Simulation summary

| Compound | Symmetry | System | Theory | DOS near EF (about ±0.4 eV) [states/eV per atom] |
|---|---|---|---|---|
| Sc4ZrCu | P4/mmm | neutral Sc-on-Cu antisite, 24-atom cell | r2SCAN+rVV10 | 1.372 |
| Pd2CuSn | P4/mmm | neutral point defect Sn_{Cu}, 32-atom supercell | hybrid DFT (HSE06) | 0.395 |
| Sr3Ti2AlO9 | P-3m1 | - | WC | 0.367 |
| PdAl3 | Pnma | Sn substituting for Al (9-fold site), 1 in 24 | optB88-vdW | 0.263 |